Relaxed structures from a DFT study of Mn on Al's site in Ga3AlP4 (P-43m)

They can include metastable forms and reference structures, such as a clean host or a free molecule. Learned potentials proposed many of the starting structures, and made any amorphous part.

A periodic cell (Al5Ga18MnP24, charge +4, net moment 4 μB), relaxed in DD-RSH-CAM:
48
Lattice="-5.4595 -5.4595 5.4595 -5.4595 5.4595 5.4595 -5.4595 0 -10.9189" pbc="T T T"
P -9.559 -1.345 -6.816
P -6.821 1.377 -6.817
Mn -10.924 -5.45 -5.451
Ga -8.161 -2.71 -5.507
Al -5.462 0 -5.461
Ga -8.174 2.717 -5.421
P -6.822 -1.357 -4.087
P -9.558 1.359 -4.099
P -4.113 1.371 -4.096
P -9.482 -4.031 -4.031
Ga -2.753 -0.035 -2.755
Ga -10.951 -2.711 -2.721
Ga -8.181 -0.004 -2.749
Ga -10.862 2.72 -2.719
P -6.819 -4.087 -1.355
P -9.549 -1.357 -1.355
P -4.125 -1.351 -1.362
P -12.275 1.374 -1.371
P -6.834 1.356 -1.345
P -9.56 4.112 -1.343
Ga -8.178 -2.736 -0.01
Al -10.91 0 -0.011
Al -5.458 -0.001 0.005
Ga -8.187 2.725 -0.008
P -6.834 4.11 1.349
P -12.269 -1.354 1.37
P -6.84 -1.361 1.37
P -1.437 -1.423 1.426
P -9.567 1.359 1.368
P -4.109 1.379 1.371
Ga -10.908 -2.732 2.721
Ga -5.411 -2.714 2.71
Ga -8.186 -0.006 2.725
Ga -2.752 0.032 2.749
Ga -10.918 2.722 2.718
Ga -5.518 2.72 2.713
Ga -13.62 -0.033 2.751
P -6.891 -4.033 4.027
P -9.569 -1.359 4.099
P -6.828 1.356 4.101
Ga -8.207 2.717 5.406
Ga -8.208 -2.713 5.494
Al -10.918 -0.001 5.451
Al -5.463 -0.002 5.459
P -6.819 -1.35 6.815
P -9.557 1.371 6.815
Ga -8.165 0.028 8.163
P -9.497 -1.411 9.496

A periodic cell (Al5Ga18MnP24, charge -4, net moment 4 μB), relaxed in DD-RSH-CAM:
48
Lattice="-5.4595 -5.4595 5.4595 -5.4595 5.4595 5.4595 -5.4595 0 -10.9189" pbc="T T T"
Mn -5.462 0.004 -10.914
P -6.809 1.343 -6.843
Al -10.916 0.012 -5.459
Al -5.446 -0.002 -5.486
Ga -8.186 2.714 -5.497
Ga -8.186 -2.721 -5.44
P -6.8 -1.327 -4.112
P -9.565 1.372 -4.104
P -9.503 -4.051 -4.043
Ga -2.75 0.031 -2.757
Ga -10.897 -2.717 -2.728
Ga -5.463 -2.701 -2.726
Ga -13.623 -0.027 -2.737
Ga -8.197 -0.007 -2.739
Ga -10.954 2.708 -2.72
P -4.082 -1.359 -1.367
P -6.831 1.379 -1.381
P -9.559 4.099 -1.379
P -9.572 -1.324 -1.336
P -12.282 1.334 -1.327
Ga -8.188 -2.7 -0.003
Al -10.92 0 0.047
Al -5.466 0.006 -0.049
Ga -8.19 2.758 -0.002
P -9.581 -4.088 1.328
P -6.81 -1.327 1.336
P -4.096 1.331 1.327
P -12.303 -1.359 1.365
P -9.547 1.376 1.378
P -6.823 4.096 1.378
Ga -10.914 -2.699 2.721
Ga -5.481 -2.726 2.724
Ga -8.183 0.001 2.738
Ga -2.748 -0.026 2.737
Ga -5.425 2.699 2.716
Ga -13.63 0.024 2.752
P -6.873 -4.054 4.041
P -4.121 -1.366 4.12
P -9.582 -1.332 4.113
P -12.256 1.371 4.127
P -6.813 1.374 4.106
Ga -8.193 -2.732 5.434
Al -10.939 0.002 5.484
Ga -8.204 2.7 5.491
P -6.797 -1.367 6.793
P -9.574 1.337 6.846
P -6.874 4.045 6.868
P -9.514 -1.406 9.503

A periodic cell (Al5Ga18MnP24, charge +1, atomic moments summing to 3 μB), relaxed in r2SCAN:
48
Lattice="-5.4595 -5.4595 5.4595 -5.4595 5.4595 5.4595 -5.4595 0 -10.9189" pbc="T T T"
P -6.822 1.364 -6.824
Ga -8.168 -2.727 -5.497
Al -5.457 -0.002 -5.454
Ga -8.164 2.74 -5.452
P -9.556 -4.125 -4.142
P -6.834 -1.37 -4.101
P -9.546 1.383 -4.107
Ga -10.941 -2.751 -2.755
Ga -13.604 0.02 -2.766
Ga -10.887 2.77 -2.759
Ga -8.191 -0.001 -2.736
Ga -2.749 -0.026 -2.722
Ga -5.455 2.726 -2.722
P -6.837 -4.09 -1.377
P -9.553 -1.385 -1.388
P -4.126 -1.364 -1.363
P -14.957 -1.306 -1.363
P -12.262 1.388 -1.4
P -6.825 1.36 -1.364
P -9.545 4.106 -1.363
Ga -8.193 -2.735 -0.001
Al -10.908 0.006 -0.023
Al -5.475 0.002 0.022
Ga -8.187 2.723 0
P -9.548 -4.093 1.375
P -12.257 -1.363 1.359
P -6.829 -1.39 1.389
P -1.419 -1.299 1.367
P -9.552 1.362 1.361
P -4.12 1.387 1.394
P -6.832 4.112 1.365
Ga -13.632 -0.029 2.721
Ga -8.19 0 2.733
Ga -10.926 2.723 2.719
Ga -5.44 -2.752 2.754
Ga -2.773 0.025 2.762
Ga -5.485 2.771 2.752
P -9.552 -1.362 4.099
P -4.108 -1.365 4.109
P -6.83 1.384 4.102
P -6.839 -4.119 4.151
Ga -8.208 2.744 5.443
Ga -8.219 -2.719 5.49
Al -10.924 0.006 5.452
Al -5.46 0.017 5.459
Mn -5.461 5.406 5.453
P -6.812 -1.364 6.806
P -9.552 1.368 6.826
